Calculations on MgHf2In [P4/mmm] with r²SCAN yield a calculated density of 9.704 g cm⁻³, a ⟨dNN⟩ of 3.081 Å, a unit-cell edge length a of 4.358 Å, a cell length c of 4.471 Å and a mean Hf–neighbor distance (12 nearest neighbors) of 3.108 Å.
With r²SCAN, we obtain for Zr2PtCo3Si2Ge2 [Pmm2] ((1,1) superlattice) a calculated density of 8.685 g cm⁻³, a ⟨dNN⟩ of 2.393 Å, a unit-cell edge length a of 3.884 Å, a b of 3.895 Å, a cell length c of 9.551 Å and a mean Si–neighbor distance (4 nearest neighbors) of 2.290 Å.
Calculations on AlGaN2 [P-4m2] ((3,3) superlattice) with PBEsol yield a calculated density of 4.742 g cm⁻³, a ⟨dNN⟩ of 1.916 Å, a unit-cell edge length a of 3.141 Å, a cell length c of 13.28 Å, a mean Ga–neighbor distance (4 nearest neighbors) of 1.942 Å and a mean Al–neighbor distance (4 nearest neighbors) of 1.901 Å.
With PBEsol, we obtain for TlRbLi2TeSe [Pmm2] ((3,3) superlattice) a calculated density of 5.158 g cm⁻³, a ⟨dNN⟩ of 2.875 Å, a unit-cell edge length a of 4.605 Å, a b of 13.84 Å, a cell length c of 7.735 Å and a mean Te–neighbor distance (4 nearest neighbors) of 2.812 Å.
With r²SCAN, we obtain for Ir2SiGeP2 [Pm] (2 + 2 superlattice) a calculated density of 9.727 g cm⁻³, a ⟨dNN⟩ of 2.342 Å, a unit-cell edge length a of 5.337 Å, a b of 2.886 Å, a cell length c of 12.12 Å and a β (conventional cell) of 90.03 deg.
With r²SCAN, we obtain for Au3InBiSb [Cmmm] ((1,1) superlattice) a calculated density of 11.99 g cm⁻³, a ⟨dNN⟩ of 2.833 Å, a unit-cell edge length a of 5.756 Å, a b of 17.32 Å, a cell length c of 5.762 Å and a mean Sb–neighbor distance (6 nearest neighbors) of 2.876 Å.
With HSE06+D3, we obtain for CuAgC4N6 [C2/m] (1 + 1 superlattice) a calculated density of 2.805 g cm⁻³, a ⟨dNN⟩ of 1.309 Å, a unit-cell edge length a of 6.286 Å, a b of 3.594 Å, a cell length c of 15.91 Å and a β (conventional cell) of 91.70 deg.
Calculations on FePtCo2Pd8 [Pm] with PBEsol yield a calculated density of 12.19 g cm⁻³, a ⟨dNN⟩ of 2.615 Å, a unit-cell edge length a of 4.667 Å, a b of 5.412 Å, a cell length c of 6.579 Å and a β (conventional cell) of 90.49 deg.
Calculations on Zr8TeSe2S [Cm] (1 + 1 superlattice) with r²SCAN yield a calculated density of 6.523 g cm⁻³, a ⟨dNN⟩ of 2.772 Å, a unit-cell edge length a of 25.55 Å, a b of 3.520 Å, a cell length c of 6.102 Å and a β (conventional cell) of 103.7 deg.
Calculations on Sc6SiGeS4 [Pmmm] ((1,1) superlattice) with r²SCAN yield a calculated density of 3.676 g cm⁻³, a ⟨dNN⟩ of 2.651 Å, a unit-cell edge length a of 3.751 Å, a b of 5.309 Å, a cell length c of 11.31 Å and a mean Ge–neighbor distance (6 nearest neighbors) of 2.658 Å.
Calculations on YLuBi2O8 [P-1] ((2,2) superlattice) with HSE06 yield a calculated density of 8.696 g cm⁻³, a unit-cell edge length a of 6.603 Å, a b of 6.602 Å and a cell length c of 7.762 Å.
Calculations on TaAuCoCd [I-4m2] with PBEsol yield a calculated density of 14.47 g cm⁻³, a ⟨dNN⟩ of 2.766 Å, a unit-cell edge length a of 4.156 Å, a cell length c of 7.298 Å and a mean Au–neighbor distance (12 nearest neighbors) of 2.823 Å.
Calculations on InGaBiAs [Pmm2] (3 + 3 superlattice) with r²SCAN yield a calculated density of 6.452 g cm⁻³, a ⟨dNN⟩ of 2.645 Å, a unit-cell edge length a of 4.373 Å, a b of 4.395 Å, a cell length c of 18.82 Å and a mean In–neighbor distance (4 nearest neighbors) of 2.762 Å.
With r²SCAN, we obtain for LiCu2Pd2In [Imm2] (1 + 1 superlattice) a calculated density of 8.319 g cm⁻³, a ⟨dNN⟩ of 2.591 Å, a unit-cell edge length a of 4.804 Å, a b of 5.519 Å, a cell length c of 6.951 Å and a mean Cu–neighbor distance (6 nearest neighbors) of 2.483 Å.
Calculations on Cu2CrSbTe4 [R-3m] ((1,1) superlattice) with r²SCAN yield a calculated density of 5.409 g cm⁻³, a ⟨dNN⟩ of 2.546 Å, a unit-cell edge length a of 4.235 Å, a cell length c of 48.11 Å, a mean Cr–neighbor distance (6 nearest neighbors) of 2.809 Å and a mean Sb–neighbor distance (6 nearest neighbors) of 3.032 Å.
With HSE06, we obtain for Mg2Zn2SSe3 [Cm] a calculated density of 3.913 g cm⁻³, a ⟨dNN⟩ of 2.437 Å, a unit-cell edge length a of 15.01 Å, a b of 4.072 Å, a cell length c of 7.050 Å and a β (conventional cell) of 118.0 deg.